Simulation summary

1. orthorhombic Dy2Ni2Al (Immm): r²SCAN resistivity times mean free path along worst axis 25.0 ×10⁻¹⁶ Ω m²
2. triclinic C17H15BrN2O2 (P-1): r2SCAN+rVV10 nearest neighbours (C–H) 1.08 Å, nearest neighbours (C–O) 1.22 Å, nearest neighbours (C–N) 1.27 Å, nearest neighbours (C–C) 1.39 Å, nearest neighbours (C–Br) 1.90 Å
3. orthorhombic Ba7SbSe5 (Cmcm): r2SCAN+rVV10 states at the Fermi level 0.13 per eV per atom
4. TlAg3MnSe4 (P-43m): r2SCAN with spin–orbit coupling orbital moments (spins along a, Tl) 0.006 μB, orbital moments (spins along a, Ag) 0.006 μB, orbital moments (spins along a, Mn) 0.023 μB, orbital moments (spins along a, Se) 0.007 μB